Al3NAs2 (I-4m2), +3% biaxial strain in the (001) plane
functional: DFT (r2SCAN)
remark: without LO-TO splitting
top optical phonon: 486 cm⁻¹

cubic AgAlSn intermetallic (F4̄3m)
functional: DFT (r2SCAN)
remark: without LO-TO splitting
top optical phonon: 169 cm⁻¹

YCuSTe (R-3m)
functional: r2SCAN+D3(BJ)
remark: without LO-TO splitting
top optical phonon: 307 cm⁻¹

Al7N3Sb4 (R3)
functional: PET-OMat-S (machine-learned potential)
remark: without LO-TO splitting
top optical phonon: 550 cm⁻¹

rhombohedral indium gallium aluminum oxide (InGaAl₂O₆) (R3̄)
functional: PET-OMAD-S (machine-learned potential)
remark: without LO-TO splitting
top optical phonon: 681 cm⁻¹

tetragonal strontium indium oxide (Sr₂In₂O₅) (P4/mmm)
functional: DFT-PBEsol
remark: without LO-TO splitting
top optical phonon: 716 cm⁻¹

rhombohedral AgAl₄ intermetallic (R3̄m), ε_[112̄0] = +1%, uniaxial
functional: DFT (r2SCAN)
remark: without LO-TO splitting
top optical phonon: 343 cm⁻¹

cubic KRbNaBiF₆ (F4̄3m), in the KRbNaInF₆ lattice
functional: SevenNet-l3i5 (machine-learned potential)
remark: without LO-TO splitting
top optical phonon: 526 cm⁻¹